When the initial uptake of tetrakis(dimethylamido)hafnium with no inhibitor on Si0.5Ge0.5(100)-(2×1), with one H on each dimer atom versus amorphous HfO2 with 6.7 OH per nm² (at 10 Pa precursor) is calculated with transition-state theory on r2SCAN+rVV10 (no better than guessing on published processes) (remark: this method missed its lab check on sticking probabilities; first steps on ideal surfaces, not a film's selectivity; one patch of a glass that a learned potential made; this approach missed its lab check on selectivity; uptake on H-terminated SiGe may be too low), the log10 of the uptake rate on H-terminated SiGe over that on HfO2 (150 °C) is -2.8, the log10 of the uptake rate on H-terminated SiGe over that on HfO2 (250 °C) is -3.5 and the log10 of the uptake rate on H-terminated SiGe over that on HfO2 (350 °C) is -4.0.